Calculated properties

amorphous SiO2 with 4.1 OH/nm², dicarbonyl(methylcyclopentadienyl)(nitrosyl)molybdenum adsorbed on a full inhibitor layer of bis(dimethylamino)dimethylsilane (bound by SiMe2(NMe2)2 + H* → SiC4H12N* + C2H7N; 2.1 per nm²), less one molecule per cell,, 1.45 nm² supercell, gas pressure 10 Pa; transition-state theory on optB88-vdW//r²SCAN+rVV10 (remark: not checked against measurements; one patch of a glass that a learned potential made; the reference layer relaxed to a lower form; the slab has a lower form; with estimated vibrations); log₁₀ of the equilibrium fractional surface coverage of the undissociated molecule at 250 °C, reactions excluded -5.1
clean W(110) surface, reaction [C6H6N]* + MoF6 → F* + [C6H6N]MoF5* at a full inhibitor layer of aniline (bound by aniline → C6H6N* + ½ H2; 2.7 per nm²), slab cell with a surface area of 1.48 nm²; rev-vdW-DF2//r²SCAN+rVV10 (remark: not checked against measurements); final-state energy with products adsorbed, relative to reactants at infinite separation -1.54 eV
amorphous HfO2 with 6.7 OH/nm², reaction O-H* + HfCl4 → O-HfCl3* + HCl at a full inhibitor layer of phenylphosphonic acid (bound by PhPO3H2 + OH* → PC6H5O3* + H* + H2O; 3.3 per nm²), less one molecule per cell,, 1.19 nm² supercell, gas pressure 10 Pa; transition-state theory on r²SCAN+rVV10 (remark: not checked against measurements; from a constrained structure, not a true saddle; one patch of a glass that a learned potential made; the true top may be higher; with estimated vibrations); log₁₀ of the Arrhenius prefactor for the surface reaction starting from the adsorbed state, in s⁻¹, at 250 °C 12.6; base-10 logarithm of the unimolecular rate constant from the adsorbed state in s⁻¹ at 250 °C 1.6
clean Pt(111) surface, reaction [C5H4N]* + MoCl5 → Cl* + [C5H4N]MoCl4* at a full inhibitor layer of pyridine (bound by pyridine → C5H4N* + ½ H2; 4.2 per nm²), slab cell with a surface area of 1.67 nm²; rev-vdW-DF2//r²SCAN+rVV10 (remark: not checked against measurements); final-state energy with products adsorbed, relative to reactants at infinite separation -0.14 eV
Ru(0001), with a quarter layer of O in hcp hollows (2×2), reaction Hf(NMe2)4 → C8H23HfN4* + H* (by C-H scission, on the surface's metal atoms; Hf(NMe2)4 = tetrakis(dimethylamido)hafnium) at a full inhibitor layer of (dimethylamino)trimethylsilane (bound by SiMe3(NMe2) → SiC3H9* + C2H6N*; 1.1 per nm²), less one molecule per cell,, 1.76 nm² cell; rev-vdW-DF2//r²SCAN+rVV10 (remark: not checked against measurements); apparent barrier (transition state vs. separated reactants) -1.66 eV; surface reaction barrier starting from the adsorbed state 0.71 eV; ΔE‡ shift of the TS level by the inhibitor (inhibited − uninhibited, best site on each) 0.26 eV; final-state energy with products adsorbed, relative to reactants at infinite separation -2.47 eV
TiN(111), with a full layer of O in the places of the next N, and H on one O in three, carrying the product of O-H* + CoCp(CO)2 → O-Co(CO)2* + CpH, H2 adsorbed, 0.93 nm² supercell, gas pressure 10 Pa; transition-state theory on optB88-vdW//r²SCAN+rVV10 (remark: not checked against measurements; includes a rearrangement of the surface; the precursor's own reaction is doubtful); log₁₀ of the equilibrium fractional surface coverage of the undissociated molecule at 250 °C, reactions excluded -8.5
NH2/H-terminated Si(100)-(2×1) (one of each per dimer, all NH2 on the same side of the dimer row), reaction N-H* + Hf(MeCp)2Me(OMe) → N-Hf(MeCp)2(OMe)* + CH4 (Hf(MeCp)2Me(OMe) = methoxo(methyl)bis(methylcyclopentadienyl)hafnium), slab cell with a surface area of 1.18 nm²; HSE06-D3(BJ)//r²SCAN+rVV10 (remark: not checked against measurements); final-state energy with products adsorbed, relative to reactants at infinite separation -1.77 eV; reaction energy between isolated reactants and isolated products -1.67 eV; gaseous product desorption energy 0.10 eV
wurtzite CoO(0001) with 5.7 bridging OH per nm² (a model of cobalt's native oxide), reaction O-H* + Ru(PhEt)(Et-chd) → O-Ru(PhEt)(Et-chd·H)* (Ru(PhEt)(Et-chd) = (1-ethyl-1,4-cyclohexadiene)(ethylbenzene)ruthenium), 1.40 nm² cell; rev-vdW-DF2//r²SCAN+rVV10 (remark: not checked against measurements; this method nearly closes the oxide's gap); final-state energy with products adsorbed, relative to reactants at infinite separation -0.29 eV
bare Co(0001), dicarbonyl(cyclopentadienyl)cobalt adsorbed on a full inhibitor layer of aniline (bound by aniline → C6H6N* + ½ H2; 2.0 per nm²), 1.47 nm² cell, gas at 10 Pa; transition-state theory on rev-vdW-DF2//r²SCAN+rVV10 (remark: not checked against measurements; the inhibitors move aside, over an unknown barrier; with estimated vibrations); log₁₀ of the equilibrium fractional surface coverage of the undissociated molecule at 250 °C, reactions excluded -7.2
amorphous Ta2O5 with 4.7 OH per nm², carrying the product of O-H* + Ru(acac)3 → O-Ru(acac)2* + Hacac, reaction Ru(acac)2* + H2 → RuH(acac)* + Hacac, 1.27 nm² supercell, gas pressure 10 Pa; transition-state theory on rev-vdW-DF2//r²SCAN+rVV10 (remark: not checked against measurements; a higher saddle may lie on the way; a structure isn't fully relaxed; an unconfirmed saddle; from a constrained structure, not a true saddle; one patch of a glass that a learned potential made; the slab has a lower form); log10 of the reaction probability at 250 °C -10.8
m-ZrO2(-111) hydroxylated with 4.5 bridging OH nm⁻², reaction O-H* + Ru(C6H6)(chd) → O-Ru(chd)(C6H6·H)* (Ru(C6H6)(chd) = (benzene)(1,3-cyclohexadiene)ruthenium), slab cell with a surface area of 1.33 nm²; optB88-vdW//r²SCAN+rVV10 (remark: not checked against measurements); energy of the adsorbed products relative to the separated reactants, with surface annealing -0.03 eV
amorphous Al2O3 with 7.2 OH per nm², bis(acetylacetonato)dioxomolybdenum adsorbed on a full inhibitor layer of acetic acid (bound by AcOH + OH* → C2H3O2* + H2O; 5.4 per nm²), less one molecule per cell,, 1.11 nm² cell; transition-state theory on rev-vdW-DF2//r²SCAN+rVV10 (remark: not checked against measurements; one patch of a glass that a learned potential made; the reference layer relaxed to a lower form; the slab has a lower form; with estimated vibrations); kB T² d ln k_des/dT for molecular desorption at 250 °C 0.76 eV; 150 °C rate constant for desorption as the intact molecule, as log10(k/s⁻¹) 9.4; 250 °C rate constant for desorption as the intact molecule, as log10(k/s⁻¹) 11.2; 350 °C rate constant for desorption as the intact molecule, as log10(k/s⁻¹) 12.4